DFT results

Formula & Space group & Theory & Result \\
\hline
La$_{2}$MgIrO$_{6}$ & P2$_{1}$/c, #14 & r²SCAN & effective density of valence states at 300 K 1.7e+20 per cm³; distance to the next valence band of its spin 0.00 eV; distance to the valence top of the other spin 0.14 eV \\
BaZnMnF$_{7}$ & P2$_{1}$/c, #14 & r2SCAN+U & effective density of valence states at 300 K 3.6e+20 per cm³; distance to the next valence band of its spin 0.00 eV; distance to the valence top of the other spin 0.99 eV \\
Ba6ZnMn2Cl6F12 & P-3 & r2SCAN+U & effective density of valence states at 300 K 1.1e+21 per cm³; distance to the next valence band of its spin 0.00 eV; distance to the valence top of the other spin 1.09 eV \\
MgFe$_{3}$Cr$_{2}$V(PO$_{4}$)$_{6}$ & P1, #1 & r2SCAN+U & effective density of valence states at 300 K 5.7e+20 per cm³; distance to the next valence band of its spin 0.47 eV; distance to the valence top of the other spin 0.10 eV \\
CsBaCrO4 & P21/m & r2SCAN+U & effective density of valence states at 300 K 3.7e+20 per cm³; distance to the next valence band of its spin 0.00 eV; distance to the valence top of the other spin 2.46 eV \\
Li$_{2}$Pu$_{2}$Br$_{7}$ & P$\bar{1}$, #2 & r2SCAN+rVV10 & effective density of valence states at 300 K 7.5e+20 per cm³; distance to the next valence band of its spin 0.34 eV; distance to the valence top of the other spin 2.20 eV \\
Na$_{2}$LiNpBr$_{6}$ & R3, #146 & r2SCAN+rVV10 & effective density of valence states at 300 K 5.4e+20 per cm³; distance to the next valence band of its spin 0.06 eV; distance to the valence top of the other spin 2.13 eV \\
Ba$_{2}$Mn(HPO$_{4}$)$_{2}$(H$_{2}$PO$_{4}$)$_{2}$ & P2$_{1}$/c, #14 & r2SCAN+U & effective density of valence states at 300 K 7.9e+20 per cm³; distance to the next valence band of its spin 0.00 eV; distance to the valence top of the other spin 1.31 eV \\
Cs$_{3}$AmSb$_{2}$O$_{6}$ & P$\bar{3}$m1, #164 & r²SCAN & effective density of valence states at 300 K 8.2e+20 per cm³; distance to the next valence band of its spin 0.00 eV; distance to the valence top of the other spin 1.58 eV \\
RbKReF$_{6}$ & P$\bar{3}$1c, #163 & r²SCAN & effective density of valence states at 300 K 1.8e+21 per cm³; distance to the next valence band of its spin 0.00 eV \\
Y$_{6}$PuO$_{12}$ & R$\bar{3}$, #148 & r²SCAN & effective density of valence states at 300 K 7.5e+20 per cm³; distance to the next valence band of its spin 0.63 eV; distance to the valence top of the other spin 0.78 eV \\
BaFeF$_{5}$ & P2$_{1}$/c, #14 & r2SCAN+U & effective density of valence states at 300 K 7e+20 per cm³; distance to the next valence band of its spin 0.00 eV; distance to the valence top of the other spin 0.04 eV \\
USeBr & P$\bar{1}$, #2 & r2SCAN+rVV10 & effective density of valence states at 300 K 3.3e+20 per cm³; distance to the next valence band of its spin 0.00 eV; distance to the valence top of the other spin 2.00 eV \\
Cs2KGdAt6 & Fm-3m & r2SCAN+rVV10 & effective density of valence states at 300 K 2.6e+20 per cm³; distance to the next valence band of its spin 0.00 eV; distance to the valence top of the other spin 0.01 eV \\
KCrGeS3 & P21/m & r²SCAN & effective density of valence states at 300 K 4.6e+19 per cm³; distance to the next valence band of its spin 0.91 eV; distance to the valence top of the other spin 0.13 eV \\
CsIn2NpI6 & R3 & r2SCAN+rVV10 & effective density of valence states at 300 K 7.1e+18 per cm³; distance to the next valence band of its spin 0.21 eV; distance to the valence top of the other spin 0.14 eV \\
Na6RhF12 & P-1 & r²SCAN & effective density of valence states at 300 K 8.7e+20 per cm³; distance to the next valence band of its spin 0.08 eV; distance to the valence top of the other spin 0.18 eV \\
TlCoFe2Br8 & P1 & r2SCAN+U+rVV10 & effective density of valence states at 300 K 2.8e+20 per cm³; distance to the next valence band of its spin 0.64 eV; distance to the valence top of the other spin 0.39 eV \\
Eu3BiV4O16 & C222 & r²SCAN & effective density of valence states at 300 K 2.7e+20 per cm³; distance to the next valence band of its spin 0.04 eV; distance to the valence top of the other spin 0.11 eV \\
CsCrNpS$_{4}$ & P$\bar{1}$, #2 & r2SCAN+rVV10 & effective density of valence states at 300 K 1.9e+20 per cm³; distance to the next valence band of its spin 0.12 eV; distance to the valence top of the other spin 1.43 eV \\
CsPbVI$_{6}$ & P1, #1 & r2SCAN+U+rVV10 & effective density of valence states at 300 K 1.4e+20 per cm³; distance to the next valence band of its spin 0.05 eV; distance to the valence top of the other spin 0.06 eV \\
BaVO(H$_{2}$PO$_{4}$)(PO$_{4}$)·H$_{2}$O & P2$_{1}$/c, #14 & r2SCAN+U & effective density of valence states at 300 K 5.2e+20 per cm³; distance to the next valence band of its spin 0.00 eV; distance to the valence top of the other spin 1.52 eV \\
Rb$_{3}$MnF$_{7}$ & P4/mbm, #127 & r2SCAN+U & effective density of valence states at 300 K 2.5e+21 per cm³; distance to the next valence band of its spin 0.00 eV; distance to the valence top of the other spin 0.00 eV \\
manganese(III) fluoride & Pbam, #55 & r2SCAN+U & effective density of valence states at 300 K 1.8e+20 per cm³; distance to the next valence band of its spin 0.46 eV; distance to the valence top of the other spin 2.34 eV \\